DFT results

- ScRh4Ga3 (Pmmm): r²SCAN lattice constant a 3.171 Å, lattice constant b 4.232 Å, lattice constant c 8.448 Å
- Nb4O5 (P42/nmc), point defect As_{O} (site 2 of 2), 1 in 20: r²SCAN lattice constant a 6.702 Å, lattice constant c 4.900 Å, mean distance from the doped site to its 4 nearest neighbours 2.462 Å, change in volume per atom 3.015 %